According to r²SCAN+rVV10, a shorted capacitor of tetragonal (P4mm) KNbO3 (001) between TiC(001) electrodes (17 cation planes thick, ending in KO, rock-salt TiC strained to fit the film, abrupt single-domain model, planes counted from the interface that the polarization points away from) (remark: not checked against measurements; the electrode is strained by up to 8.1%) has an out-of-plane polar cation-anion offset in cation plane 1 of 0.18 Å, an out-of-plane polar cation-anion offset in cation plane 2 of 0.06 Å, an out-of-plane polar cation-anion offset in cation plane 3 of 0.05 Å, an out-of-plane polar cation-anion offset in cation plane 4 of 0.08 Å, an out-of-plane polar cation-anion offset in cation plane 5 of 0.04 Å and an out-of-plane polar cation-anion offset in cation plane 6 of 0.08 Å.
At the r²SCAN+rVV10 level, a short-circuited SrIrO3/BaTiO3/SrIrO3 (001) capacitor with a tetragonal P4mm film and IrO2-terminated electrodes (17 cation planes thick, ending in BaO, cubic perovskite SrIrO3 strained to fit the film, abrupt single-domain model, planes counted from the interface that the polarization points away from) (remark: not checked against measurements) shows an out-of-plane polar cation-anion offset in cation plane 1 of -0.01 Å, an out-of-plane polar cation-anion offset in cation plane 2 of 0.07 Å, an out-of-plane polar cation-anion offset in cation plane 3 of 0.06 Å, an out-of-plane polar cation-anion offset in cation plane 4 of 0.07 Å, an out-of-plane polar cation-anion offset in cation plane 5 of 0.06 Å and an out-of-plane polar cation-anion offset in cation plane 6 of 0.07 Å.
At the r²SCAN+rVV10 level, a wurtzite-phase Al0.75Sc0.25N (0001) layer between two grounded Hf (0001) contacts (8 cation planes thick, ordered alloy with zigzag chains of the rarer cation, hcp Hf strained to fit the film, single domain, planes counted from the interface that the polarization points away from) (remark: not checked against measurements; an interface reacted) shows an out-of-plane polar cation-anion offset in cation plane 1 of 2.17 Å, an out-of-plane polar cation-anion offset in cation plane 2 of 0.57 Å, an out-of-plane polar cation-anion offset in cation plane 3 of 0.56 Å, an out-of-plane polar cation-anion offset in cation plane 4 of 0.56 Å, an out-of-plane polar cation-anion offset in cation plane 5 of 0.57 Å and an out-of-plane polar cation-anion offset in cation plane 6 of 0.57 Å.
According to r²SCAN+rVV10, an IrAl(001)/BaTiO3(001)/IrAl(001) capacitor (P4mm film, Ir-terminated electrodes) under short-circuit boundary conditions (16 cation planes thick, ending in TiO2 below and BaO above, CsCl-type IrAl strained to fit the film, abrupt single-domain model, polarized away from the top interface, planes counted from the interface that the polarization points away from) (remark: not checked against measurements; the electrode is strained by up to 6.2%) has an out-of-plane polar cation-anion offset in cation plane 1 of 0.46 Å, an out-of-plane polar cation-anion offset in cation plane 2 of 0.15 Å, an out-of-plane polar cation-anion offset in cation plane 3 of 0.15 Å, an out-of-plane polar cation-anion offset in cation plane 4 of 0.16 Å, an out-of-plane polar cation-anion offset in cation plane 5 of 0.13 Å and an out-of-plane polar cation-anion offset in cation plane 6 of 0.14 Å.
At the r²SCAN+rVV10 level, a w-AlN(0001) capacitor (Pt(111) electrodes, shorted, V = 0) (film: 12 cation layers, single domain, electrodes: FCC Pt strained to film, interfaces: abrupt, layer numbering: ascending in the direction of P) (remark: not checked against measurements; an electrode reconstructed) shows an out-of-plane polar cation-anion offset in cation plane 1 of 0.51 Å, an out-of-plane polar cation-anion offset in cation plane 2 of 0.59 Å, an out-of-plane polar cation-anion offset in cation plane 3 of 0.59 Å, an out-of-plane polar cation-anion offset in cation plane 4 of 0.59 Å, an out-of-plane polar cation-anion offset in cation plane 5 of 0.59 Å and an out-of-plane polar cation-anion offset in cation plane 6 of 0.59 Å.
According to r²SCAN+rVV10, a shorted capacitor of polar (Pca21) Hf0.5Zr0.5O2 (001) between Mo(110) electrodes (8 cation planes thick, ordered alloy, bcc Mo strained to fit the film, abrupt single-domain model, polarization counted from cubic fluorite, with W in place of all the outermost cations and 1 O added for each outermost cation at its top interface, polarized away from the top interface, planes counted from the interface that the polarization points away from) (remark: not checked against measurements; the film became distorted at an interface) has an out-of-plane polar cation-anion offset in cation plane 1 of -0.21 Å, an out-of-plane polar cation-anion offset in cation plane 2 of 0.23 Å, an out-of-plane polar cation-anion offset in cation plane 3 of 0.23 Å, an out-of-plane polar cation-anion offset in cation plane 4 of 0.25 Å, an out-of-plane polar cation-anion offset in cation plane 5 of 0.25 Å and an out-of-plane polar cation-anion offset in cation plane 6 of 0.26 Å.
At the r²SCAN+rVV10 level, a shorted capacitor of wurtzite Al0.67Sc0.33N (0001) on Pt(111) and under Ti-ended TiN(111) (8 cation planes thick, ordered alloy with zigzag chains of the rarer cation, fcc Pt and rock-salt TiN strained to fit the film, abrupt single-domain model, polarized toward the top interface, planes counted from the interface that the polarization points away from) (remark: not checked against measurements; the top electrode is strained by up to 5.6%) shows an out-of-plane polar cation-anion offset in cation plane 1 of 0.43 Å, an out-of-plane polar cation-anion offset in cation plane 2 of 0.50 Å, an out-of-plane polar cation-anion offset in cation plane 3 of 0.50 Å, an out-of-plane polar cation-anion offset in cation plane 4 of 0.50 Å, an out-of-plane polar cation-anion offset in cation plane 5 of 0.50 Å and an out-of-plane polar cation-anion offset in cation plane 6 of 0.50 Å.
At the r²SCAN+rVV10 level, a shorted thin-film capacitor of wurtzite-structured Zn0.67Mg0.33O(0001) with N-terminated TaN(111) as top and bottom electrodes (8 cation layers, cation-ordered alloy with the minority species in zigzag chains, rocksalt-structured TaN strained into lattice match with the film, sharp-interface monodomain model, layers indexed from the interface at the tail of P) (remark: not checked against measurements; an electrode reconstructed) shows an out-of-plane polar cation-anion offset in cation plane 1 of 0.56 Å, an out-of-plane polar cation-anion offset in cation plane 2 of 0.62 Å, an out-of-plane polar cation-anion offset in cation plane 3 of 0.62 Å, an out-of-plane polar cation-anion offset in cation plane 4 of 0.62 Å, an out-of-plane polar cation-anion offset in cation plane 5 of 0.62 Å and an out-of-plane polar cation-anion offset in cation plane 6 of 0.62 Å.
According to r²SCAN+rVV10, a wurtzite AlN (0001) film sandwiched between short-circuited VO2-terminated SrVO3(001) electrodes (8 cation planes thick, cubic perovskite SrVO3 strained to fit the film, abrupt single-domain model, planes counted from the interface that the polarization points away from) (remark: not checked against measurements; an electrode reconstructed) has an out-of-plane polar cation-anion offset in cation plane 1 of 0.56 Å, an out-of-plane polar cation-anion offset in cation plane 2 of 0.56 Å, an out-of-plane polar cation-anion offset in cation plane 3 of 0.56 Å, an out-of-plane polar cation-anion offset in cation plane 4 of 0.56 Å, an out-of-plane polar cation-anion offset in cation plane 5 of 0.56 Å and an out-of-plane polar cation-anion offset in cation plane 6 of 0.56 Å.
According to r²SCAN+rVV10, a shorted capacitor of tetragonal (P4mm) PbTiO3 (001) between Pt(001) electrodes (17 cation planes thick, ending in TiO2, fcc Pt strained to fit the film, abrupt single-domain model, with Zr in place of all the outermost cations at its top interface, polarized toward the top interface, planes counted from the interface that the polarization points away from) (remark: not checked against measurements) has an out-of-plane polar cation-anion offset in cation plane 1 of 0.33 Å, an out-of-plane polar cation-anion offset in cation plane 2 of 0.53 Å, an out-of-plane polar cation-anion offset in cation plane 3 of 0.38 Å, an out-of-plane polar cation-anion offset in cation plane 4 of 0.54 Å, an out-of-plane polar cation-anion offset in cation plane 5 of 0.38 Å and an out-of-plane polar cation-anion offset in cation plane 6 of 0.54 Å.
According to r²SCAN+rVV10, a shorted capacitor of wurtzite AlN (0001) between Ti-ended TiN(111) electrodes (10 cation planes thick, rock-salt TiN strained to fit the film, abrupt single-domain model, planes counted from the interface that the polarization points away from) (remark: not checked against measurements) has an out-of-plane polar cation-anion offset in cation plane 1 of 0.58 Å, an out-of-plane polar cation-anion offset in cation plane 2 of 0.59 Å, an out-of-plane polar cation-anion offset in cation plane 3 of 0.59 Å, an out-of-plane polar cation-anion offset in cation plane 4 of 0.59 Å, an out-of-plane polar cation-anion offset in cation plane 5 of 0.59 Å and an out-of-plane polar cation-anion offset in cation plane 6 of 0.59 Å.
According to r²SCAN+rVV10, a short-circuited MoSi2(110)/wurtzite GaN(0001)/MoSi2(110) capacitor (8 cation planes thick, tetragonal MoSi2 strained to fit the film, single domain, planes counted from the interface that the polarization points away from) (remark: not checked against measurements; the electrode is strained by up to 5.8%; an electrode reconstructed; an interface reacted) has an out-of-plane polar cation-anion offset in cation plane 1 of 0.65 Å, an out-of-plane polar cation-anion offset in cation plane 2 of 0.64 Å, an out-of-plane polar cation-anion offset in cation plane 3 of 0.64 Å, an out-of-plane polar cation-anion offset in cation plane 4 of 0.64 Å, an out-of-plane polar cation-anion offset in cation plane 5 of 0.65 Å and an out-of-plane polar cation-anion offset in cation plane 6 of 0.65 Å.
According to r²SCAN+rVV10, a shorted Hf0.5Zr0.5O2-based FeCAP (Pca21 phase, (111) orientation) with Pt(111) electrodes (tFE = 4 cation layers, ordered cations, fcc-Pt strained to the FE lattice, abrupt monodomain model, P vs. cubic fluorite, layer 1 at the interface P points away from) (remark: not checked against measurements; an electrode reconstructed) has an out-of-plane polar cation-anion offset in cation plane 1 of 0.13 Å, an out-of-plane polar cation-anion offset in cation plane 2 of 0.17 Å, an out-of-plane polar cation-anion offset in cation plane 3 of 0.17 Å and an out-of-plane polar cation-anion offset in cation plane 4 of 0.23 Å.
At the r²SCAN+rVV10 level, an IrAl(001)/PbTiO3(001)/IrAl(001) capacitor (P4mm film, Ir-terminated electrodes) under short-circuit boundary conditions (tFE = 17 cation layers, PbO-terminated, IrAl (CsCl type) strained to the FE lattice, sharp interfaces, single domain, layer index starting at the interface at the tail of P) (remark: not checked against measurements; the electrode is strained by up to 8.3%) shows an out-of-plane polar cation-anion offset in cation plane 1 of 0.57 Å, an out-of-plane polar cation-anion offset in cation plane 2 of 0.34 Å, an out-of-plane polar cation-anion offset in cation plane 3 of 0.47 Å, an out-of-plane polar cation-anion offset in cation plane 4 of 0.34 Å, an out-of-plane polar cation-anion offset in cation plane 5 of 0.47 Å and an out-of-plane polar cation-anion offset in cation plane 6 of 0.34 Å.
At the r²SCAN+rVV10 level, (0001)-oriented wurtzite-type Al0.67Sc0.33N between B-terminated ZrB2(0001) electrodes at zero bias (8 cation planes thick, ordered alloy with zigzag chains of the rarer cation, AlB2-type ZrB2 strained to fit the film, abrupt single-domain model, planes counted from the interface that the polarization points away from) (remark: not checked against measurements) shows an out-of-plane polar cation-anion offset in cation plane 1 of 0.46 Å, an out-of-plane polar cation-anion offset in cation plane 2 of 0.55 Å, an out-of-plane polar cation-anion offset in cation plane 3 of 0.55 Å, an out-of-plane polar cation-anion offset in cation plane 4 of 0.54 Å, an out-of-plane polar cation-anion offset in cation plane 5 of 0.54 Å and an out-of-plane polar cation-anion offset in cation plane 6 of 0.54 Å.
According to r²SCAN+rVV10, tetragonal (P4mm) BaTiO3(001) sandwiched between short-circuited Au(001) electrodes (17 cation planes thick, ending in BaO, fcc Au strained to fit the film, abrupt single-domain model, planes counted from the interface that the polarization points away from) (remark: not checked against measurements) has an out-of-plane polar cation-anion offset in cation plane 1 of 0.18 Å, an out-of-plane polar cation-anion offset in cation plane 2 of 0.08 Å, an out-of-plane polar cation-anion offset in cation plane 3 of 0.12 Å, an out-of-plane polar cation-anion offset in cation plane 4 of 0.11 Å, an out-of-plane polar cation-anion offset in cation plane 5 of 0.10 Å and an out-of-plane polar cation-anion offset in cation plane 6 of 0.11 Å.
According to r²SCAN+rVV10, a w-Al0.67Sc0.33N(0001) capacitor (Pt(111) electrodes, shorted, V = 0) (8 cation planes thick, ordered alloy with zigzag chains of the rarer cation, fcc Pt strained to fit the film, abrupt single-domain model, with Si in place of all the outermost cations at its top interface, polarized toward the top interface, planes counted from the interface that the polarization points away from) (remark: not checked against measurements; an electrode reconstructed) has an out-of-plane polar cation-anion offset in cation plane 1 of 0.44 Å, an out-of-plane polar cation-anion offset in cation plane 2 of 0.52 Å, an out-of-plane polar cation-anion offset in cation plane 3 of 0.52 Å, an out-of-plane polar cation-anion offset in cation plane 4 of 0.52 Å, an out-of-plane polar cation-anion offset in cation plane 5 of 0.51 Å and an out-of-plane polar cation-anion offset in cation plane 6 of 0.51 Å.